DFT results

crystal, space group, system, theory, result
Sr2Mg4CuAu, No. 12, 2 + 2 superlattice, r2SCAN, average distance between Au and its 9 nearest neighbours 2.969 angstrom; average distance between Cu and its 9 nearest neighbours 2.950 angstrom
In2Ag3Au3Sb2, No. 11, 2 + 2 superlattice, r2SCAN, average distance between Au and its 9 nearest neighbours 2.914 angstrom; average distance between Ag and its 9 nearest neighbours 2.944 angstrom